Simulation summary

Q: What does r2SCAN give for K on Ga's site in wurtzite GaN (P63mc) (net spin 0 μB at charge +2 and 1 μB at charge +1) (remark: the spin is unsure; may be a broken-symmetry spin state; one charge would lose its carrier to a band; such values missed their lab check)?
A: The effective vibrational energy ħΩ of the charge +2 state along the +2/+1 configuration coordinate is 28 meV, the Franck–Condon relaxation energy in charge state +1 after a vertical transition from charge state +2 is 0.33 eV, the Huang–Rhys factor in charge state +1, starting from the geometry of charge state +2 is 8.7, the effective vibrational energy ħΩ of the charge +1 state along the +2/+1 configuration coordinate is 25 meV and the PL band width W(0 K) for electron capture by the +2 state is 0.29 eV.

Q: What does RPBE//rev-vdW-DF2 give for CH3CH2CH2CH3 on the (0001) surface of ruthenium (remark: the same calculation in rev-vdW-DF2 missed its lab check)?
A: The adsorption energy (negative values indicate binding) is 0.43 eV and the formation energy with CH4(g) and H2(g) as reference states is 2.82 eV.

Task: estimate the RPBE//rev-vdW-DF2 result for the reaction 2 [AlCl3]2(g) + 1/2 [ScCl3]2(g) + 6 H2(g) → Al3Sc(s) + AlCl3(g) + 12 HCl(g) (remark: this method missed its lab check, putting depositions too far uphill).
Answer: ΔE_elec of reaction 13.92 eV, free energy of reaction, ΔGr, at 200 °C and a partial pressure of 1 bar for each gas 10.75 eV, free energy of reaction, ΔGr, at 300 °C and a partial pressure of 1 bar for each gas 10.10 eV and free energy of reaction, ΔGr, at 400 °C and a partial pressure of 1 bar for each gas 9.47 eV

Task: estimate the HSE06 on r2SCAN geometries result for an O atom (bonded to 3 In and 1 Zn; 2.88 Å from the defect) at interstitial H (charge +1; as a hydroxyl; nearest metals Zn at 2.2 Å, Zn at 2.3 Å, In at 2.7 Å, In at 2.7 Å and In at 2.8 Å) in amorphous In-Ga-Zn oxide (In:Ga:Zn = 4:1:1) (remark: such values missed their lab check; a learned potential made the glass; includes a lasting rearrangement of the glass; the sign means little, as η is near 1).
Answer: NQCC C_Q for ¹⁷O 2.06 MHz